Simulation summary

Q: What does r2SCAN+rVV10 give for tetragonal Al₄MnZnSe₈ (space group P4̄, no. 81) (600 K)?
A: The κ_lat is 3.2 W/mK, the isotopically pure κph is 3.2 W/mK, the κL at 100 nm grain size is 2.1 W/mK, the thermal diffusivity α (lattice only) is 1.9 mm²/s, the volumetric specific heat at constant volume is 1.67 MJ/(m³ K) and the mode-heat-capacity-weighted average anharmonic linewidth as a percentage of frequency is 1.9.

Q: What does PBEsol + spin-orbit coupling give for ThCu2Si2 (space group I4/mmm)?
A: The ħω_max is 52 meV.

Task: estimate the r2SCAN result for monoclinic AgBO₂ (space group Cc, no. 9).
Answer: elastic tensor component C11 14.7 GPa, elastic tensor component C12 16.9 GPa, elastic tensor component C13 23.8 GPa, elastic tensor component C22 53.6 GPa, elastic tensor component C23 24.6 GPa and elastic tensor component C33 151 GPa

Q: What does r2SCAN give for Ag2CdSiS4 (space group Pmn21)?
A: The mean Ag on-site force constant is 46 N/m, the mean Cd on-site force constant is 86 N/m, the mean Si on-site force constant is 286 N/m and the mean S on-site force constant is 150 N/m.

Q: What does PBEsol on HSE06 bands + spin-orbit coupling give for holes in wurtzite CdSe?
A: The ħω_max is 25 meV.

Q: What does r2SCAN give for tetragonal ordered Ba₀.₅Sr₀.₅TiO₃ (space group I4mm, no. 107)?
A: The Ps is 32.4 μC/cm², the upper-bound estimate of the polarization reversal barrier Eb is 2.1 meV/atom, the upper bound on the polar well depth is 2.1 meV/atom, the upper bound on the theoretical polarization switching field is 1.3 MV/cm and the energy difference ΔE (non-polar reference minus polar structure) is 2.1 meV/atom.

Q: What does r2SCAN give for wurtzite GaAs?
A: The wavenumber of the highest-lying longitudinal polar phonon is 287 cm⁻¹.
In the lab, GaAs (F-43m) shows a zone-centre LO phonon of 8.8 THz (single crystal, 298 K, time-domain terahertz emission).

Q: What does r2SCAN+U give for CaNi2O3(O2) (space group Pmmn) (at 300 K)?
A: The a-axis phonon thermal conductivity κph is 12 W/mK, the lattice thermal conductivity along the b axis is 13 W/mK and the κ_lat (c axis) is 4.6 W/mK.

Task: estimate the r2SCAN result for triclinic La₄As₂O₄S₅ (space group P1, no. 1) (remark: signs depend on the cell's orientation).
Answer: electrooptic constant r11 -4.50 pm/V, electrooptic constant r13 -4.18 pm/V, electrooptic constant r22 -3.03 pm/V, electrooptic constant r51 -1.69 pm/V, electrooptic constant r63 1.66 pm/V and electrooptic constant r23 1.37 pm/V

Task: estimate the HSE06 + spin-orbit coupling result for electrons in Mg7Si8O22(O2) (space group C2/m).
Answer: absolute Seebeck coefficient S(T = 600 K) at doping level N = 1e+18 cm⁻³ -686 μV K⁻¹, absolute Seebeck coefficient S(T = 600 K) at doping level N = 1e+19 cm⁻³ -487 μV K⁻¹, absolute Seebeck coefficient S(T = 600 K) at doping level N = 1e+20 cm⁻³ -287 μV K⁻¹ and absolute Seebeck coefficient S(T = 600 K) at doping level N = 1e+21 cm⁻³ -72 μV K⁻¹

Q: What does r2SCAN give for hexagonal InPdEr (space group P6̄2m, no. 189)?
A: The temperature coefficient of resistivity at room temperature is 0.34 % per K, the electrical resistivity at 77 K is 10 μΩ-cm, the 8 nm wire resistivity at room temperature along the best of three axes is 32 μΩ-cm, the current-weighted carrier mean free path ℓ (300 K) is 4.4 nm, the transport relaxation time τtr (Drude model, 300 K) is 6.7 fs and the electron thermal conductivity ke at room temperature (WF law) is 15 W/mK.

Task: estimate the r2SCAN result for cubic Ni₂Nb₃Si (space group Fd3̄m, no. 227).
Answer: phonon energy ħω below which 50% of the resistivity ρ(77 K) arises 14 meV

Task: estimate the r2SCAN + spin-orbit coupling result for electrons in MgCdTe2 (space group P3m1).
Answer: absolute Seebeck coefficient S(T = 600 K) at doping level N = 1e+18 cm⁻³ -342 μV K⁻¹, absolute Seebeck coefficient S(T = 600 K) at doping level N = 1e+19 cm⁻³ -161 μV K⁻¹ and absolute Seebeck coefficient S(T = 600 K) at doping level N = 1e+20 cm⁻³ -51 μV K⁻¹

Q: What does r2SCAN + spin-orbit coupling give for In7GeIrO8 (space group F-43m) (remark: The undoped crystal's own electrons and holes change the coefficient by 10 μV/K or more up to 10¹⁸ per cm³ at 600 K and up to 10²⁰ at 900 K, and the second set's often at heavier doping and lower temperature too. Those values, of which some even have their sign reversed, hang on the gap, and on giving electrons and holes the same relaxation time. r2SCAN usually makes a gap too narrow. HSE06 gives these bands a gap of 1.29 eV; The holes are so heavy that they may hop rather than move in bands, which the calculation assumes)?
A: The 600 K conductivity-to-relaxation-time ratio (undoped) is 0.017 ×10¹⁸ per Ω m s and the 900 K conductivity-to-relaxation-time ratio (undoped) is 0.26 ×10¹⁸ per Ω m s.

Q: What does r2SCAN give for scheelite HfGeO₄?
A: The temperature coefficient of the band gap at room temperature is -0.79 meV/K, the band gap ZPR is -622 meV, the band-gap renormalisation ΔEg at room temperature is -743 meV, the temperature-induced bandgap shift from 0 K to 300 K is -121 meV and the average electronic permittivity εel is 4.30.

Q: What does r2SCAN give for Cu3Au-type InPt₃ (600 K) (remark: metallic, and in good metals electrons carry most of the heat; by r2SCAN, their part is 35 W/(m K) at 300 K; the lattice part leaves out scattering by electrons, so may be too high)?
A: The κ_lat is 1.9 W/mK, the isotopically pure κph is 1.9 W/mK, the κL at 100 nm grain size is 1.6 W/mK, the thermal diffusivity α (lattice only) is 0.75 mm²/s, the volumetric specific heat at constant volume is 2.54 MJ/(m³ K) and the mode-heat-capacity-weighted average anharmonic linewidth as a percentage of frequency is 6.2.